First-principles data

## YBiFeMoO₇ (Cc)
r2SCAN+rVV10 results
energy of formation: -2.3 eV/atom

## Mo3B2C (Cmmm)
DFT (r2SCAN) results
bulk modulus: 328 GPa

## Mg3Sb2As4 (C2/m)
r2SCAN+rVV10 results
energy of formation: -0.4 eV/atom

## Ca₂TiF₆ (P3̄1m)
r2SCAN+U results
density: 3.12 g/cm³
energy above competing phases: 143 meV/atom

## Ba₅Fe₈Ru₂As₁₀ (I4/m)
DFT (r2SCAN) results
bulk modulus: 65 GPa

## SnNbF₆ (P4₂/nmc)
r2SCAN+rVV10 results
net moment: 0.0 μB/atom

## MgVO₂ (C2/m)
r2SCANh results
energy of formation: -2.7 eV/atom

## SrAcFeTaO₆ (P1)
r2SCAN+U results
energy to give off O2: 6.65 eV per molecule
mass that the first step gives off as O2: 1.6 %